crystal	symmetry	system	theory	birefringence Δn at 1064 nm	shortest phase-matching SHG output wavelength [nm]
ZnMgS₂	Pna2₁	wavelength: 1064	crystal optics for second-harmonic generation (r2SCAN's bands, shifted to HSE06's gap)	0.022	924